Simulation summary

r²SCAN+rVV10 run on Ge(100)-2×1 with the dangling bond of every dimer atom saturated by one H, etch step (*Ge)2(*GeH)Ge(OH) + H2O(g) + H2O(g) → (*Ge)(*GeH)Ge(OH)2 + *GeH + H2O(g) (H2O breaking the Ge-Ge back bond, with a second H2O as the proton's relay), simulation box with 1.28 nm² in-plane area finished: out-of-plane dipole change per cell at the transition state (relative to the surface before reaction, positive outwards) = 0.19 e Å, outward dipole difference per cell, μ_final − μ_initial, between the surfaces after and before the step, with any gaseous product desorbed = -0.07 e Å
r²SCAN+rVV10 run on hydroxylated monoclinic ZrO2(001), with 7.5 bridging OH per nm², reaction O-H* + Ti(NMe2)4 → O-Ti(NMe2)3* + HNMe2 (first ligand exchange), simulation box cross-sectional area: 1.07 nm2 finished: μ_after − μ_before for the surface in this step (per cell, outward component, without any gaseous product) = 0.54 e Å
r²SCAN+rVV10 run on α-cristobalite SiO2(101) slab with 4.9 single Si–OH groups per square nanometer of surface, reaction Ta-O-H* + GaMe3 → Ta-O-GaMe2* + CH4 (next cycle's ligand exchange; following O-H* + TaCl5 → O-TaCl4* + HCl and then O-TaCl4* + H2O → O-TaCl3(OH)* + HCl and then O-TaCl3(OH)* + H2O → O-TaCl2(OH)2* + HCl and then O-TaCl2(OH)2* + H2O → O-TaCl(OH)3* + HCl and then O-TaCl(OH)3* + H2O → O-Ta(OH)4* + HCl; the grafted Ta is bonded to one O and one OH of the surface), simulation box cross-sectional area: 1.63 nm2 (remark: other bonds change too) finished: surface-normal dipole of the simulation cell at the TS minus that of the surface before reaction (positive outwards) = -0.04 e Å, highest occupied orbital energy E_HOMO of the reacted slab (vacuum level at zero, any gaseous product desorbed) = -6.24 eV, energy of the slab's lowest unoccupied state relative to the vacuum level after reaction and removal of any gas-phase product = -1.95 eV, μ_after − μ_before for the surface in this step (per cell, outward component, without any gaseous product) = -0.04 e Å
r²SCAN+rVV10 run on hydroxylated wurtzite ZnO(0001) with 5.6 bridging OH per nm², etch step *Zn + *OH + HF(g) + HF(g) → *Zn-F + HF(g) + H2O(g) (HF turning OH into H2O, with a second HF as the proton's relay), simulation box with 1.08 nm² in-plane area (remark: the polar slab has an unscreened field; the saddle covers only a later part of the step) finished: out-of-plane dipole change per cell at the transition state (relative to the surface before reaction, positive outwards) = -0.53 e Å
r²SCAN+rVV10 run on otherwise H-covered Si(111), reaction Br* + H* → HBr(g) (recombinative desorption) at two neighbouring top atoms (Si-Br and Si-H), 1.15 nm² cell finished: μ_after − μ_before for the surface in this step (per cell, outward component, without any gaseous product) = 0.10 e Å
r²SCAN+rVV10 run on (10-10)-oriented β-Si3N4 covered by NH2 and NH species at respective areal densities of 4.5 and 4.5 per nm², etch step (*N)2SiF2 + H2O(g) → (*N)SiF2(OH) + *NH (H2O breaking the Si-N back bond; once the site has reacted with 1 HF), simulation box with 1.32 nm² in-plane area finished: Δμz per cell (surface with adsorbed products − initial surface, z pointing out of the surface) = -0.01 e Å
r²SCAN+rVV10 run on Si0.5Ge0.5(100)-(2×1), with one Cl on each dimer atom, etch step (*Ge)SiCl3 + *Ge-Cl → *Ge + *Ge + SiCl4(g) (SiCl4 leaving, with a neighbour's Cl; once the site has reacted with 2 Cl2), at the Si that starts bonded to Cl at 2.07, Cl at 2.07, Cl at 2.08, Cl at 2.68 and Ge at 2.55 Å, whose 2.55 Å bond breaks, 1.22 nm² cell (remark: includes the strain of a crowded layer; one random arrangement of the alloy) finished: out-of-plane dipole change per cell at the transition state (relative to the surface before reaction, positive outwards) = 0.15 e Å, transition-state Hirshfeld charge of the reacting silicon atom = 0.31 e, transition-state Hirshfeld charge of the reacting chlorine atom = -0.01 e
r²SCAN+rVV10 run on amorphous Si2N2O with 1.7 NH2, 3.4 OH and 3.4 NH per nm², etch step (*NH)(*O)SiF2 + HF(g) → (*O)SiF3···*NH2 (HF adding across the Si-N back bond, with a neighbouring group of the surface as the proton's relay; once the site has reacted with 1 HF), at the Si that starts bonded to F at 1.58, F at 1.60, O at 1.62 and N at 1.68 Å, 1.18 nm² cell (remark: its edge-sharing tetrahedra may be unusually reactive; one patch of a glass that a learned potential made; one site of one small amorphous model; the product has a lower form; the surface is metastable, as it has a lower form) finished: Δμz per cell (surface with adsorbed products − initial surface, z pointing out of the surface) = -0.19 e Å
r²SCAN+rVV10 run on H-covered AlN(0001)-2×2 with N adatoms, reaction B(C2H5)3(g) + H* → B(C2H5)2* + C2H6(g) (exchange with a surface group; the molecule's C atom bonds to the surface group's H atom, and the rest of the molecule stays on the surface) at a surface N adatom, simulation box cross-sectional area: 1.00 nm2 finished: μ_after − μ_before for the surface in this step (per cell, outward component, without any gaseous product) = -0.07 e Å
r²SCAN+rVV10 run on bare GaAs(110), etch step NF3(g) → F (on 1 Ga) + NF2 (on 1 As) (NF3 breaking its N-F bond), 1.35 nm² cell finished: out-of-plane dipole change per cell at the transition state (relative to the surface before reaction, positive outwards) = 0.12 e Å, Δμz per cell (surface with adsorbed products − initial surface, z pointing out of the surface) = -0.36 e Å
r²SCAN+rVV10 run on bare β-Ga2O3(010) slab, etch step Cl2(g) → Cl (on 1 O) + Cl (on 2 Ga), with the surface's O-Ga formed (Cl2 breaking its Cl-Cl bond), simulation box with 1.37 nm² in-plane area (remark: the surface is metastable, as it has a lower form) finished: Δμz per cell (surface with adsorbed products − initial surface, z pointing out of the surface) = 0.04 e Å
r²SCAN+rVV10 run on a-InGaZnO4 at a surface coverage of 6.9 OH/nm², reaction O-ZnCl* + H2O → O-Zn(OH)* + HCl (co-reactant's ligand exchange; following O-H* + ZnCl2 → O-ZnCl* + HCl; the grafted Zn is bonded to one O and one OH of the surface), simulation box cross-sectional area: 1.16 nm2 (remark: one patch of a glass that a learned potential made) finished: μ_after − μ_before for the surface in this step (per cell, outward component, without any gaseous product) = 0.30 e Å
r²SCAN+rVV10 run on fluorinated C-type (bixbyite) Y2O3(111) with 3.1 μ-F per nm², etch step *YF + *O + HF(g) + HF(g) → *YF-F + *O-H + HF(g) (HF splitting its H-F bond over YF and O, with a second HF as the proton's relay), at a site with one Y that starts bonded to O at 2.21, O at 2.27, O at 2.30, O at 2.32, O at 2.34 and F at 2.40 Å, 1.94 nm² cell finished: outward dipole difference per cell, μ_final − μ_initial, between the surfaces after and before the step, with any gaseous product desorbed = -0.26 e Å
r²SCAN+rVV10 run on fluorinated bixbyite In2O3(111), with 10.1 F per nm², etch step *InF3 + *O + HF(g) + HF(g) → *InF3-F + *O-H + HF(g) (HF splitting its H-F bond over InF3 and O, with a second HF as the proton's relay), at a site with one In that starts bonded to O at 2.09, O at 2.17, O at 2.29, F at 2.11, F at 2.16 and F at 2.24 Å, 1.78 nm² cell (remark: a surface atom is also pulled from its site; the surface has many forms, and lower ones may exist) finished: outward dipole difference per cell, μ_final − μ_initial, between the surfaces after and before the step, with any gaseous product desorbed = 0.08 e Å